Computed values

compound, case, theory, remark, "log10 of the net rate per site in s⁻¹, ignoring competing reactions (250 °C)", "log10 of the net rate per site in s⁻¹, ignoring competing reactions (400 °C)", "log10 of the net rate per site in s⁻¹, ignoring competing reactions (550 °C)"
amorphous Al₂O₃ film surface with an areal OH density of 7.2/nm², "reaction O-H* + WCl5 → O-WCl4* + HCl at a full inhibitor layer of bis(dimethylamino)dimethylsilane (bound by SiMe2(NMe2)2 + H* → SiC4H12N* + C2H7N; 1.8 per nm²), 1.11 nm² cell, gas at 10 Pa", transition-state theory on rev-vdW-DF2//r²SCAN+rVV10, "not checked against measurements; from a constrained structure, not a true saddle; one patch of a glass that a learned potential made; the slab has a lower form; the top may be a constrained point on the way into the layer; with estimated vibrations", -0.2, -0.4, -0.4